| Compound | Space group | System | Method | Remark | Result |
|---|---|---|---|---|---|
| B2BaSe4 | Cccm, orthorhombic | N-on-Se substitution (N_Se), at fractional coordinates (0.25, 0.89, 0), position 8l | r²SCAN+rVV10 with HSE06 band edges | - | ZPL position for electron capture by a center of charge 0 1.58 eV; E_rel (e⁻ capture at q = 0) 0.38 eV; mean phonon energy E_ph for capture of an electron by the 0 charge state 43 meV; classical barrier for electron capture by multiphonon emission at a center of charge 0 0.94 eV; luminescence peak if a centre of charge 0 captures an electron radiatively 1.20 eV; emission linewidth at 300 K for electron capture by the 0 charge state 0.37 eV |
| carborundum | F-43m, cubic | migration of the K interstitial, 3C, q=+1, unpaired electrons: 2 | DFT-r2SCAN | If the spin changes on the way, to 0 unpaired electrons, the barrier in r2SCAN could be as low as 1.42 eV; If the spin changes on the way, to 0 unpaired electrons, the barrier in HSE06 could be as low as 1.24 eV | ΔE_m for 3D migration 1.58 eV |
| gallium monoarsenide | - | Be-Be pair (Be_Ga–Be_Ga) | DFT-HSE06 | - | binding energy (energy cost of separating the pair) for Be_Ga^-1 + Be_Ga^-1 → (Be_Ga–Be_Ga)^-2 -0.32 eV |
| kesterite-type Ag2GeS4Zn | - | Ag on the Zn site (Ag_Zn), in the growth limit that most favours this defect | r²SCAN with HSE06 band edges | further charges may be stable | energy of defect formation with the Fermi level at the gap centre 0.12 eV |
| La3O24Y13 (001) surface | C2, monoclinic | YO2 termination above Y2O, YO2 and O, from the bulk band edges | DFT-HSE06 | - | VBM depth below vacuum 5.81 eV |
| GaIn4Zn (101) surface | I422, tetragonal | a half-occupied layer of Ga termination above In | DFT-r2SCAN | - | workfunction 4.07 eV |
| P2Sr (010) surface | P2_1/c, monoclinic | a half-occupied layer of Sr termination above P, from the bulk band edges | DFT-r2SCAN | - | VBM depth below vacuum 2.97 eV |
| double perovskite Ba2DyO6Sb | - | O vacancy (V_O) | r²SCAN with HSE06 band edges | further charges may be stable; 4f levels left out | (+2/+1) CTL above the VBM 2.54 eV; (+2/+1) CTL below the CBM 3.10 eV; (+1/0) CTL above the VBM 2.66 eV; (+1/0) CTL below the CBM 2.98 eV |
| Cu2O4Sr (110) surface | I4_1/a, tetragonal | a half-occupied layer of Sr termination above O, from the bulk band edges | DFT-HSE06 | - | VBM depth below vacuum 6.47 eV |
| cadmium silicon diarsenide (100) surface | P-4m2, tetragonal | CdAs termination above SiAs and, on the other side, SiAs termination above CdAs | DFT-r2SCAN | - | average surface energy 0.52 J/m2; azimuthally averaged mean surface stress (tensile > 0) 1.2 N/m |
| V3Ge0.25Ga0.75 | Pm-3n, cubic | substitutionally disordered alloy | DFT-r2SCAN | - | mean nearest-neighbor V–Ge bond distance 2.68 Å; mean nearest-neighbor V–Ga bond distance 2.69 Å |
| AuClO3Se | P-1, triclinic | Cl vacancy (V_Cl), on the 2i (0.27, 0.2, 0.43) site | DFT-HSE06 | further charges may be stable | (+1/0) CTL above the VBM 0.80 eV; (+1/0) CTL below the CBM 1.95 eV |
| elemental silicon | - | Sn-Cr pair (Sn_Si–Cr_i) | DFT-HSE06 | - | binding energy (energy cost of separating the pair) for E_F at the VBM 0.05 eV; binding energy (energy cost of separating the pair) for E_F at midgap 0.05 eV; binding energy (energy cost of separating the pair) for E_F at the CBM 0.05 eV; binding energy (energy cost of separating the pair) for neutral defects 0.05 eV |
| CIn2Y6 (111) surface | Fm-3m, cubic | Y3In termination above C | DFT-r2SCAN | - | tensile surface stress τ averaged over in-plane directions 1.1 N/m |
| LaxY1−xScO3 (x = 0.625) | Pnma, orthorhombic | substitutionally disordered alloy | DFT-r2SCAN | - | formation energy per atom -3.83 eV atom⁻¹ |
| Br5RbSn2 (102) surface | I4/mcm, tetragonal | Sn termination above Br, from the bulk band edges | DFT-HSE06 | - | VBM depth below vacuum 6.32 eV |